bond-breaking step RuO<sub>2</sub>* → RuO* + O* on carbon-precovered ruthenium (0001), 3.9 C nm⁻², simulation cell of 1.02 nm² in the surface plane; rev-vdW-DF2 (remark: the search may have missed a lower arrangement of the layer); ruthenium-oxygen distance in the activated complex (bond being broken) 2.55 Å; magnitude of the imaginary vibrational wavenumber at the saddle point, slab kept rigid 220 cm^-1; net charge on the adsorbate at the saddle point (Bader partitioning) -0.47 e; ZPE correction to the forward barrier -0.02 eV